Simulation summary

At the HSE06 with spin–orbit coupling level, In0.1875Ga0.8125P0.8125Sb0.1875/AlAs on In0.4375Ga0.5625P(001) shows a barrier height for electrons going from In$_{0.1875}$Ga$_{0.8125}$P$_{0.8125}$Sb$_{0.1875}$ to AlAs of -0.242 eV, a barrier height for holes going from In$_{0.1875}$Ga$_{0.8125}$P$_{0.8125}$Sb$_{0.1875}$ to AlAs of 0.479 eV, a computed band gap of In$_{0.1875}$Ga$_{0.8125}$P$_{0.8125}$Sb$_{0.1875}$ of 1.71 eV and a computed band gap of AlAs of 1.94 eV.